Within r²SCAN, the 24 Zn atoms in low-density a-InGaZnO4 model with ρ = 5.24 g·cm⁻³ (pristine structure from quench run 5) (remark: not checked against measurements; a learned potential made the glass) is found to have a standard deviation of the initial-state Zn 1s core-level shift across atoms of 0.37 eV, a minimum initial-state Zn 1s binding energy shift relative to the mean of -0.45 eV and a maximum initial-state Zn 1s binding-energy shift relative to the mean over these atoms of 0.96 eV.
the gas-phase reaction SiMe2Cl2 → SiMeCl2 + Me was studied in a collision-limit estimate on CCSD(T)//PBE0-D3(BJ) (remark: not checked against measurements), where its upper limit of log10 k∞ (k∞ in s⁻¹) at 200 °C equals -24.1, its upper limit of log10 k∞ (k∞ in s⁻¹) at 300 °C equals -16.6 and its upper limit of log10 k∞ (k∞ in s⁻¹) at 400 °C equals -11.4.
a shorted FeCAP made of (001)-oriented Pca21 Hf0.5Zr0.5O2 and W(110) electrodes (8 cation planes thick, ordered alloy, bcc W strained to fit the film, abrupt single-domain model, polarization counted from cubic fluorite, with 1/2 F added for each outermost cation at its top interface, polarized toward the top interface, planes counted from the interface that the polarization points away from) was studied in r2SCAN+rVV10 (remark: not checked against measurements), where its DOS(E_F) of cation plane 7 equals 0.0052 per eV per cation and its DOS(E_F) of cation plane 8 equals 0.13 per eV per cation.
the gas-phase reaction CHF3 → CF3 + H was studied in a collision-limit estimate on r2SCAN-D4//PBE0-D3(BJ) with Lindemann falloff (remark: not checked against measurements), where its log10 of the upper limit to the rate constant in s⁻¹ at 300 °C in 100 Pa of N2 equals -23.7.
Within PBEsol, antipolar orthorhombic (Pbca) Hf0.5Zr0.5O2 with Al on 6.25% of the cation sites, Y on 6.25% of the cation sites and compensating vacancies on 3.12% of the O sites (stress-free, one quasi-random Hf14Zr14Al2Y2O62 cell) (remark: not checked against measurements) is found to have a calculated band gap (counting any defect levels) of 3.84 eV.
Within PBEsol on rescaled r2SCAN geometries, a free-standing 2.95 nm thick (110) film of RuAl in Pm-3m (14 atomic layers, with 7.9 H atoms/nm² adsorbed in an ordered layer on the top face, 300 K, current along [001]) (remark: not checked against measurements; a slightly lower magnetic state may exist; for the clean film: functionals differ widely on its moments) is found to have a fraction of the adsorbate-free film's ballistic conductance along the same lattice direction of 0.961.
Within RPBE//rev-vdW-DF2, the Ni2Si(101) surface in Pnma (outer planes as cut: Si/Ni/Ni/Si at depths of 0.0/0.3/1.1/1.4 Å, axes: 5.0 × 3.7 × 7.0 Å) (remark: not checked against measurements) is found to have a surface energy (at mid-range chemical potentials) of 2.01 J m⁻².
the Si adatom on the Si-terminated C54 TiSi2(111) surface (ideal cut, with a the shortest axis and c the longest) was studied in RPBE + transition-state theory with r2SCAN vibrations (remark: the same calculation in r2SCAN missed its lab check on pure metals' adatoms; another, rearranged cut of this plane is lower; the path runs obliquely to this direction), where its log10 of the defect diffusion coefficient in cm²/s at 300 °C perpendicular to [-110] equals -7.2, its log10 of the surface mass-transport diffusivity δD (cm³/s) at 100 °C across [-110], stoichiometric crystal equals -21.7, its log10 of the surface mass-transport diffusivity δD (cm³/s) at 300 °C across [-110], stoichiometric crystal equals -17.5 and its log10 of the surface mass-transport diffusivity δD (cm³/s) at 400 °C across [-110], stoichiometric crystal equals -16.4.